Simulation summary

Within LDA, ScCo3B2 (P6/mmm) is found to have an average DOS within approximately ±0.2 eV of the Fermi level of 0.550 states/eV per atom.